DFT results

Within harmonic transition-state theory on optB88-vdW//rev-vdW-DF2, the reaction Ru(C2H5)* + O* → Ru(C2H4)* + OH* on Ru(0001) (remark: the same calculation in rev-vdW-DF2 missed its lab check on barriers) is found to have a base-10 logarithm of the per-site forward rate constant in s⁻¹ at 200 °C and unit coverages of 2.3, a base-10 logarithm of the per-site forward rate constant in s⁻¹ at 300 °C and unit coverages of 4.1, a base-10 logarithm of the per-site forward rate constant in s⁻¹ at 400 °C and unit coverages of 5.3 and a log10 of the reverse rate coefficient in s⁻¹ per surface site at 300 °C, for unit coverages of the reacting species of 8.8.

the reaction MoCpN(CO)2* → MoCp(CO)2* + N* on Mo(110) was studied in harmonic transition-state theory on r2SCAN+rVV10//rev-vdW-DF2 (remark: the same calculation in rev-vdW-DF2 missed its lab check on barriers; the saddle has no imaginary mode on a rigid slab), where its log10 of the rate constant of the forward reaction in s⁻¹ at 200 °C equals 3.6, its log10 of the rate constant of the forward reaction in s⁻¹ at 300 °C equals 5.3, its log10 of the rate constant of the forward reaction in s⁻¹ at 400 °C equals 6.6 and its log10 of the reverse rate coefficient in s⁻¹ per surface site at 300 °C, for unit coverages of the reacting species equals 6.2.